First-principles data

Task: estimate the r²SCAN result for potassium lead vanadium oxide (KPbVO$_4$) (space group Pnma, no. 62).
Answer: 3d orbital population per V atom (occupied states) 3.0, normalized first moment of the occupied V 3d projected density of states about the VBM -3.11 eV, 2p orbital population per O atom (occupied states) 4.9 and normalized first moment of the occupied O 2p projected density of states about the VBM -2.09 eV

Task: estimate the r²SCAN result for AsBLaRh$_3$ (space group Cmcm, no. 63).
Answer: 5d orbital population per La atom (occupied states) 1.9, DOS-weighted average of E − E$_F$ over occupied La 5d states -2.84 eV, 4f orbital population per La atom (occupied states) 0.2, DOS-weighted average of E − E$_F$ over occupied La 4f states -1.91 eV, 4d orbital population per Rh atom (occupied states) 8.2 and DOS-weighted average of E − E$_F$ over occupied Rh 4d states -3.04 eV

Task: estimate the r²SCAN result for the Sr-Pd-In compound SrPd$_2$In$_2$ (space group P4/nmm, no. 129).
Answer: 4d orbital population per Pd atom (occupied states) 9.4, DOS-weighted average of E − E$_F$ over occupied Pd 4d states -3.02 eV, 5s orbital population per In atom (occupied states) 1.3, DOS-weighted average of E − E$_F$ over occupied In 5s states -5.64 eV, 5p orbital population per In atom (occupied states) 2.2 and DOS-weighted average of E − E$_F$ over occupied In 5p states -2.42 eV

Task: estimate the r2SCAN+rVV10 result for LaMg3Bi3 (space group R-3).
Answer: 5d orbital population per La atom (occupied states) 2.0, 4f orbital population per La atom (occupied states) 0.2, normalized first moment of the occupied La 4f projected density of states about the VBM -1.05 eV, 6s orbital population per Bi atom (occupied states) 1.8, normalized first moment of the occupied Bi 6s projected density of states about the VBM -10.48 eV and 6p orbital population per Bi atom (occupied states) 4.4

Q: What does r²SCAN give for BiCd2O2(PO4) (space group Cmc21)?
A: The 3p orbital population per P atom (occupied states) is 1.1, the normalized first moment of the occupied P 3p projected density of states about the VBM is -5.19 eV, the 2p orbital population per O atom (occupied states) is 5.1 and the normalized first moment of the occupied O 2p projected density of states about the VBM is -2.80 eV.

Task: estimate the r²SCAN result for the Y-Ru-Rh compound Y$_4$Ru$_3$Rh (space group P4/mmm, no. 123).
Answer: 4d orbital population per Y atom (occupied states) 2.0, DOS-weighted average of E − E$_F$ over occupied Y 4d states -1.91 eV, 4d orbital population per Ru atom (occupied states) 7.5, DOS-weighted average of E − E$_F$ over occupied Ru 4d states -1.44 eV, 4d orbital population per Rh atom (occupied states) 8.4 and DOS-weighted average of E − E$_F$ over occupied Rh 4d states -2.21 eV

Q: What does r2SCAN+U give for actinium plutonium oxide (Ac$_2$Pu$_2$O$_7$) (space group Fd$\bar{3}$m, no. 227)?
A: The 5f orbital population per Pu atom (occupied states) is 4.8, the normalized first moment of the occupied Pu 5f projected density of states about the VBM is -1.36 eV, the 2p orbital population per O atom (occupied states) is 4.7 and the normalized first moment of the occupied O 2p projected density of states about the VBM is -2.84 eV.

Q: What does r²SCAN give for barium gold germanide (Ba$_2$Au$_6$Ge) (space group P$\bar{3}$m1, no. 164)?
A: The 4p orbital population per Ge atom (occupied states) is 3.2 and the DOS-weighted average of E − E$_F$ over occupied Ge 4p states is -3.13 eV.

Task: estimate the r²SCAN result for BIr$_2$La$_2$Si$_2$ (space group C2/m, no. 12).
Answer: 3p orbital population per Si atom (occupied states) 2.8, DOS-weighted average of E − E$_F$ over occupied Si 3p states -3.37 eV, 2p orbital population per B atom (occupied states) 2.3 and DOS-weighted average of E − E$_F$ over occupied B 2p states -3.69 eV

Q: What does r²SCAN give for R-phase Al$_{30}$Mg$_{23}$?
A: The 3p orbital population per Al atom (occupied states) is 2.7 and the DOS-weighted average of E − E$_F$ over occupied Al 3p states is -3.59 eV.

Task: estimate the r²SCAN result for half-Heusler PtSnTi (space group F$\bar{4}$3m, no. 216).
Answer: 5p orbital population per Sn atom (occupied states) 3.1 and normalized first moment of the occupied Sn 5p projected density of states about the VBM -2.88 eV

Q: What does r²SCAN give for NS$_3$Tb$_3$ (space group Pnma, no. 62)?
A: The 5d orbital population per Tb atom (occupied states) is 1.7, the normalized first moment of the occupied Tb 5d projected density of states about the VBM is -2.74 eV, the 2p orbital population per N atom (occupied states) is 4.1, the normalized first moment of the occupied N 2p projected density of states about the VBM is -1.20 eV, the 3p orbital population per S atom (occupied states) is 4.8 and the normalized first moment of the occupied S 3p projected density of states about the VBM is -2.22 eV.

Q: What does r²SCAN give for ordered Ta$_{0.5}$Nb$_{0.5}$FeSb (space group Pm, no. 6)?
A: The 5d orbital population per Ta atom (occupied states) is 4.0, the normalized first moment of the occupied Ta 5d projected density of states about the VBM is -2.25 eV, the 4d orbital population per Nb atom (occupied states) is 4.3, the normalized first moment of the occupied Nb 4d projected density of states about the VBM is -2.19 eV, the 3d orbital population per Fe atom (occupied states) is 7.1 and the normalized first moment of the occupied Fe 3d projected density of states about the VBM is -1.35 eV.

Q: What does r²SCAN give for ordered Hf$_{0.5}$Zr$_{1.5}$Bi (space group Cmmm, no. 65)?
A: The 5d orbital population per Hf atom (occupied states) is 3.2, the DOS-weighted average of E − E$_F$ over occupied Hf 5d states is -1.29 eV, the 4d orbital population per Zr atom (occupied states) is 3.2, the DOS-weighted average of E − E$_F$ over occupied Zr 4d states is -1.73 eV, the 6s orbital population per Bi atom (occupied states) is 1.6 and the DOS-weighted average of E − E$_F$ over occupied Bi 6s states is -11.78 eV.

Q: What does r²SCAN give for the Ba-Au-In compound Ba$_2$Au$_{15}$In$_2$ (space group R$\bar{3}$m, no. 166)?
A: The 5p orbital population per In atom (occupied states) is 2.2 and the DOS-weighted average of E − E$_F$ over occupied In 5p states is -3.85 eV.

Q: What does r2SCAN+rVV10 give for C$_{30}$H$_{30}$HgN$_4$ (space group P$\bar{1}$, no. 2)?
A: The 2p orbital population per N atom (occupied states) is 3.3, the normalized first moment of the occupied N 2p projected density of states about the VBM is -4.78 eV, the 1s orbital population per H atom (occupied states) is 0.7, the normalized first moment of the occupied H 1s projected density of states about the VBM is -6.50 eV, the 5d orbital population per Hg atom (occupied states) is 9.8 and the normalized first moment of the occupied Hg 5d projected density of states about the VBM is -6.03 eV.